Calculations on the 119Sn Mössbauer resonance in K4Mg2PbSn (Amm2, no. 38) with r²SCAN yield a δ(Sn) relative to CaSnO3 or SnO2 of 2.07 mm/s, a tin quadrupole splitting Δ of -0.20 mm/s, a main component Vzz of the EFG tensor at Sn of 2.24 ×10²¹ V/m² and an asymmetry parameter of the electric field gradient at Sn of 0.64.
With r²SCAN+rVV10, we obtain for Ag5Si2Te7 (Cc, no. 9) a DOS-weighted average of E − EF over occupied Te 5p states of -2.64 eV.
Calculations on ordered Sr0.5Ca0.5O (R-3m, no. 166) with GW (G0W0 from r²SCAN) yield a calculated minimum direct band gap of 6.16 eV, a quasiparticle weight at the valence band maximum of 0.77, a quasiparticle renormalization factor Z at the CBM of 0.85, a calculated E_gap with SO coupling of 5.87 eV and a calculated lowest direct energy gap with spin–orbit effects of 6.15 eV.
With r²SCAN shifted to the HSE06 gap, we obtain for Cd3NpO6 (R-3, no. 148) a photon energy hν at the 1 per micron onset of direct absorption of 4.16 eV, a calculated offset of the absorption onset above the band gap of 0.43 eV, a photon energy hν at the 10 per micron onset of direct absorption of 4.30 eV, a coefficient of direct absorption for 589 nm light of 0.00 per μm and a photovoltaic efficiency limit of a 0.5 μm film from direct optical transitions of 0.1 %.
Calculations on Sc3Mg4In (Immm, no. 71) with r²SCAN yield an E_f of -0.16 eV atom⁻¹.
With r²SCAN, we obtain for Sc4Ru2PdSn (R-3m, no. 166) a dip position in the reflection spectrum of 620 nm and a reflectivity at the bottom of the spectral dip of 40 %.
Calculations on RbAgSe (P63/mmc) with r²SCAN+rVV10 shifted to the HSE06 gap yield a calculated offset of the absorption onset above the band gap of 0.01 eV, a photon energy hν at the 10 per micron onset of direct absorption of 2.25 eV, a coefficient of direct absorption for 589 nm light of 8.5 per μm and a photovoltaic efficiency limit of a 0.5 μm film from direct optical transitions of 32.7 %.
Calculations on NbRhZn (P63/mmc, no. 194) with r²SCAN yield an avg. Bader vol. (Nb) of 14.0 Å³, an avg. Bader vol. (Rh) of 18.3 Å³ and an avg. Bader vol. (Zn) of 12.3 Å³.
With r²SCAN, we obtain for LaAg2TeO6 (P21/c) a μ0M of 0.085 T and a spin polarization P at the Fermi energy of -90 %.
Calculations on BaGaSbS4 (P21/m) with r²SCAN+rVV10 yield a calculated lowest direct energy gap with spin–orbit effects of 2.50 eV.
With r²SCAN, we obtain for YGa3 (R-3m, no. 166) a R(450 nm) of 67 %, a R(550 nm) of 68 %, a R(633 nm) of 70 % and a R(650 nm) of 70 %.
Calculations on SrEuMnO4 (I4mm, no. 107) with r²SCAN+U yield a Mn–O nearest-neighbor distance of 1.93 Å, a Eu–O nearest-neighbor distance of 2.40 Å and a Sr–O nearest-neighbor distance of 2.40 Å.